DFT results

We ran GGA-PBEsol on Dy2IrRu3Si4 in C222 and found that its V/N is 16 Å^3/atom. When In3MgBa in No. 119 is calculated with AM05, the V/N is 29 Å^3/atom. When Li2CsCl3 in No. 115 is calculated with HSE, the V/N is 26 Å^3/atom. We ran HSE06+D3 on Ga6TeSe2S3 in No. 156 and found that its V/N is 24 Å^3/atom. When HgZnMg2Se4 in No. 8 (-1% axial strain in the [100] direction) is calculated with r²SCAN, the V/N is 26 Å^3/atom. When Ti2Pd2GaSb in Pmn21 is calculated with PET-OMat-S (machine-learned potential), the V/N is 19 Å^3/atom. We ran r²SCAN on MnAg2I6 in No. 225 and found that its V/N is 35 Å^3/atom. We ran r²SCAN on CuLaF6 in No. 166 and found that its V/N is 12 Å^3/atom. When NbTaSc2O8 in No. 30 (under an applied pressure of 12 GPa) is calculated with GGA-PBEsol, the V/N is 11 Å^3/atom. When AuCo3Hf4 in No. 6 is calculated with HISS (remark: doubtful: it relaxed to a cell whose proportions differ from the given one's by over 8%), the V/N is 17 Å^3/atom. We ran r2SCAN+D3(BJ) on C14H24Ge2 in No. 12 and found that its V/N is 10 Å^3/atom. We ran AM05 on VBi2AsO8 in No. 82 and found that its V/N is 13 Å^3/atom.